First-principles data

When tetragonal CrNi₁₂Al₃ (P4/mmm) is calculated with r2SCAN + spin-orbit coupling, the orbital moments (spins along c, Cr) is 0.002 μB and the orbital moments (spins along [110], Cr) is -0.003 μB.

When tetragonal HfMnRh₄Zn₂ (P4/mmm) is calculated with r2SCAN + spin-orbit coupling, the orbital moments (spins along b, Mn) is 0.025 μB and the orbital moments (spins along a, Mn) is 0.026 μB.

We ran r2SCAN + spin-orbit coupling on GdBi2O4Br (P4/mmm) and found that its orbital moments (spins along c, Gd) is 0.016 μB and its orbital moments (spins along [110], Gd) is 0.016 μB.

We ran r2SCAN + spin-orbit coupling on rhombohedral Hf₃Fe₈Al (R3m) and found that its orbital moments (spins along c, Al) is -0.004 μB and its orbital moments (spins along a, Al) is -0.003 μB.